Calculated properties

AsH<sub>3</sub> adsorbed on bare θ-TaN(0001), ending in Ta, coverage 1.12 per nm², reacted: split into AsH (on Ta) and 2 × H (on Ta), 2 As-H bonds opened by r2SCAN+rVV10 (remark: the surface is metastable, as it has a lower form) -> shortest bond from adsorbate As to surface Ta 2.60 Å, shortest bond from adsorbate H to surface Ta 1.93 Å
SiMe2(NMe2)2 adsorbed on hydroxylated anatase TiO2(001), with 4.7 terminal OH per nm², intact molecule, surface coverage 0.78 nm^-2 by r2SCAN+rVV10 (remark: the real surface's reconstruction is left out; at best metastable, as a reacted form is lower in r2SCAN+rVV10) -> net Bader charge of the adsorbate 0.15 e, ΔE<sub>vac</sub> on adsorption -0.78 eV
dissociative electron ionisation of an isolated AlClBr<sub>2</sub> molecule giving neutral AlBr<sub>2</sub>, Cl⁺ and 2 outgoing electrons by ωB97M-V//ωB97X-D3(BJ) (remark: not checked against measurements) -> thermodynamic threshold (T = 0 K) 17.92 eV
IL-type (ilmenite) LaInO<sub>3</sub>, at equilibrium lattice parameters by r2SCAN+rVV10 (remark: not checked against measurements; the ilmenite-type cell's phonons weren't tested) -> E<sub>rel</sub> (perovskite reference) 590.9 meV per formula unit
bixbyite In2O3 in Ia-3, Al on In's site next to N on O's site, charge +1, on the In site with 6 O at 2.13 to 2.23 Å, atom: O with 1 N at 1.60 Å, 1 Al at 2.01 Å and 2 In at 2.38 to 2.40 Å, 1.6 Å from the defect by r2SCAN ΔSCF (remark: such values missed their lab check) -> E<sub>B</sub>(O 1s) − E<sub>B</sub>(O 1s, perfect crystal) 1.57 eV, initial-state O 1s binding-energy shift with respect to the pristine crystal 1.61 eV, final-state relaxation contribution to the O 1s BE shift from the perfect-lattice value -0.04 eV
H_i near the amorphous SiO<sub>2</sub>/amorphous InGaZnO<sub>4</sub> interface, model 2, host a-SiO<sub>2</sub>, depth from interface 2: 0.4 Å, bonded neighbors: 1 O at q = +1, 1 Zn at q = -1 by r2SCAN (remark: one site in one model; the H stays a proton, with its electrons on the stack's own atoms; its depth differs with its charge; the same calculation in HSE06 missed its lab check) -> effective correlation energy U_eff at charge state 0 -2.24 eV
free-standing (101) slab of polar orthorhombic (Pca21) ZrO<sub>2</sub> with 8 cation layers, polar axis along c, under -1.5% biaxial strain, 1 OH⁻ adsorbed on the positive surface and 1 H⁺ on the negative surface per 36 Å² cell by r2SCAN+rVV10 (remark: not checked against measurements) -> layer-averaged cation Bader charge (cation layer 1, numbered from the positive face of the polarisation) 2.61 e, layer-averaged cation Bader charge (cation layer 2, numbered from the positive face of the polarisation) 2.66 e, layer-averaged cation Bader charge (cation layer 3, numbered from the positive face of the polarisation) 2.68 e, layer-averaged cation Bader charge (cation layer 4, numbered from the positive face of the polarisation) 2.68 e, layer-averaged cation Bader charge (cation layer 5, numbered from the positive face of the polarisation) 2.68 e, layer-averaged cation Bader charge (cation layer 6, numbered from the positive face of the polarisation) 2.68 e
the Pd3Si-terminated Fe2P-type Pd2Si(0001) / 7.4 Cl atoms per nm² / Pd3Si2-terminated Fe2P-type Pd2Si(0001) junction, listed from the bottom up, close-packed rows parallel, the two leads aligned by r2SCAN (remark: an idealized interface) -> average Bader charge of Cl atoms in the interlayer -0.57 e, minimum Cl-Si internuclear distance 2.11 Å, minimum Cl-Pd internuclear distance 2.49 Å
Al<sub>2</sub>Y in Fd-3m, #227 by LAK (remark: not checked against measurements) -> specific Sharvin conductance, (001) plane 0.406 ×10¹⁵ S/m², specific Sharvin conductance, (110) plane 0.414 ×10¹⁵ S/m², specific Sharvin conductance, (111) plane 0.410 ×10¹⁵ S/m², average Sharvin conductance per unit area over all plane orientations 0.415 ×10¹⁵ S/m²
La<sub>2</sub>Rh<sub>3</sub>Si<sub>5</sub> in Ibam, #72, structure optimized with r2SCAN, axes chosen so that b > a > c by LAK -> specific Sharvin conductance, (001) plane 0.344 ×10¹⁵ S/m², specific Sharvin conductance, (100) plane 0.236 ×10¹⁵ S/m², specific Sharvin conductance, (010) plane 0.288 ×10¹⁵ S/m², specific Sharvin conductance, (110) plane 0.269 ×10¹⁵ S/m², specific Sharvin conductance, (101) plane 0.320 ×10¹⁵ S/m², specific Sharvin conductance, (011) plane 0.335 ×10¹⁵ S/m²
Σ21 (111) twist grain boundary in fcc Rh by r2SCAN (remark: this method missed its lab check) -> interfacial energy of the grain boundary 0.679 J m-2, V<sub>xs</sub>/A 0.10 Å
amorphous multicomponent oxide with In, Ga and Zn cations in a mole ratio of 1:1:2, O atom (bonded to 2 In, 1 Ga and 1 Zn; 3.40 Å from the defect) at interstitial H (charge -1; as a hydroxyl; nearest metals Zn at 2.5 Å, In at 2.6 Å, Zn at 2.6 Å, Zn at 2.9 Å and Zn at 3.0 Å) by r2SCAN (remark: such values missed their lab check; a learned potential made the glass; it may ionize in a larger cell; metals trap two of the electrons, and in HSE06 such forms are almost never as stable as charge +1; includes a lasting rearrangement of the glass; the sign means little, as η is near 1) -> ¹⁷O quadrupole coupling constant (C_Q) 3.27 MHz, electric field gradient asymmetry parameter 0.95
GaAs in F-43m, ordered alloy with Y on 1 of 8 Ga sites, neutral Ga7YAs8 cell of symmetry F-43m, in tension along [111], other stresses relaxed by RPBE -> Cauchy stress at 1% tensile strain 0.74 GPa, Cauchy stress at 2.5% tensile strain 1.85 GPa, Cauchy stress at 5% tensile strain 3.56 GPa, Cauchy stress at 7.5% tensile strain 5.02 GPa, Cauchy stress at 10% tensile strain 6.01 GPa, Cauchy stress at 11.2% tensile strain 6.20 GPa
wurtzite GaN in P63mc, P on N's site next to interstitial H, charge -1, Cs symmetry, atom: the defect's H, with 3 Ga as neighbours by r2SCAN -> ω<sub>E</sub> (stiffest axis, all other atoms clamped) 1795 cm-1, ν̃_E (intermediate-stiffness axis, all other atoms fixed) 1338 cm-1, Einstein-oscillator wavenumber ν̃_E for one atom vibrating along its axis of smallest force constant in an otherwise rigid lattice 1191 cm-1
reaction SiI* + H* → HI* + Si* on Si-terminated ZrSi2(021) (axes c < a < b) by optB88-vdW//rev-vdW-DF2 (remark: the same calculation in rev-vdW-DF2 missed its lab check; a lower path, on which other bonds change too, may exist; only an estimate, as no saddle converged) -> activation barrier with respect to the separately adsorbed reactants 1.55 eV
the reaction chain-C6* → CCCC* + C2* on Al/Sc-terminated Al3Sc(111), chain-C6: a chain of bare carbon atoms by harmonic transition-state theory on rev-vdW-DF2 (remark: this method missed its lab check on barriers) -> decadic logarithm of the forward rate coefficient in s⁻¹ at 200 °C 0.0, decadic logarithm of the forward rate coefficient in s⁻¹ at 300 °C 2.2, decadic logarithm of the forward rate coefficient in s⁻¹ at 400 °C 3.8
gaseous SnMe3(CF3), name: trimethyl(trifluoromethyl)tin by B2GP-PLYP-D3(BJ)//ωB97X-D3(BJ) (remark: not checked against measurements; the ion is at best metastable; a dipole-bound anion wouldn't show in this basis) -> AEA -0.13 eV
*C<sub>2</sub>H<sub>5</sub> → *C<sub>2</sub>H<sub>4</sub> + *H over Ru(0001) by r2SCAN+rVV10//rev-vdW-DF2 (remark: the same calculation in rev-vdW-DF2 missed its lab check) -> intrinsic activation energy of the surface step, from the adsorbed reactant 0.18 eV
bare tetragonal W2N(001), of the β-Mo2N type, reaction aniline → C6H6N* + H* (by C-H scission, on the surface's metal atoms), 1.46 nm² periodic slab model by r2SCAN+rVV10 (remark: the slab has a lower form) -> d<sub>TS</sub>(C–H) of the bond cleaved in the reaction 1.54 Å, lower bound on the imaginary frequency of the transition state 908 cm-1, ZPE contribution to the energy of the transition state measured from the separated reactants -0.15 eV
perovskite SrTiO<sub>3</sub> with 3 Sr replaced by Ba in a supercell of 4 formula units, lowest arrangement found, (110) film clamped to the lattice of SrRuO3, space group Pmm2, pseudocubic axes a ≤ b by LDA (remark: not checked against measurements; for one orientation of the dopants; omits the quantum motion that keeps real SrTiO3 non-polar; includes local shifts around the defects) -> polar displacement parallel to a averaged over titanium sites 0.070 Å, mean Ti polar displacement ⟨u<sub>b</sub>⟩ 0.070 Å, mean polar off-centring of titanium along the c axis 0.000 Å
aqueous-phase hydrolysis of the Si-O linkage by water in the SiF<sub>3</sub>-OSi(OSiH<sub>3</sub>)<sub>3</sub> cluster representing SiO<sub>2</sub>, associative route in pure H₂O, 3 explicit waters in addition to the reactants by PBE0-D3(BJ)/SMD//B3LYP-D4 (remark: this method missed its lab check) -> Gibbs free energy of the reactant complex relative to the separated reactants at 25 °C 14.7 kJ/mol, first transition-state free energy referenced to the reactants at infinite separation (silicon–oxygen bond formation, 25 °C) 26.8 kJ/mol, Gibbs free energy at 25 °C of adduct intermediate Int1 referenced to the infinitely separated reactants 3.8 kJ/mol, Gibbs free energy change from the isolated reactants to the second transition state (hydrogen transfer) at 25 °C 7.0 kJ/mol, ΔG(separated reactants → adduct Int2) at 25 °C -4.5 kJ/mol, Gibbs free energy of TS3 (H transfer) relative to the separated reactants at 25 °C 18.1 kJ/mol
NiAl in Pm-3m, #221, manganese substituting for nickel (Mn<sub>Ni</sub>) by r2SCAN (remark: not checked against measurements) -> E<sub>sol</sub>(Mn), μ_Mn = E<sub>bulk</sub>(Mn), μ_Ni = E<sub>bulk</sub>(Ni) 1.20 eV
oxygen interstitial (O_i) in a-In-Ga-Zn-O with In:Ga:Zn = 3:2:1, at a site where it rests at charge 0 as a peroxide ion, with O bonded to Ga at 1.89 Å, Ga at 2.06 Å, and O bonded to Ga at 2.08 Å, In at 2.15 Å, In at 2.34 Å by HISS (remark: a learned potential made the glass; not checked against measurements, and a related check on crystals missed; a single hole may be bound too weakly; one site in one model) -> effective U parameter (correlation energy) -0.62 eV
4H-SiC in P6<sub>3</sub>mc, #186, manganese substituting for silicon (Mn<sub>Si</sub>), Si(h) site, total magnetization 4 μ_B (q = -1) and 5 μ_B (q = -2) by HISS -> generalized coordinate change ΔQ, charge states -1/-2 0.64 amu^½ Å, maximum atomic displacement between charge states -1 and -2 0.08 Å